Computed values

Formula, Space group, Theory, Remark, Mean atomic volume [Å3/atom]
AlIn₃P₂Sb₂, Pm, PBEsol, -, 28.2
Al₂V₂FeMn₃, Fmmm, PBEsol, doubtful, 11.7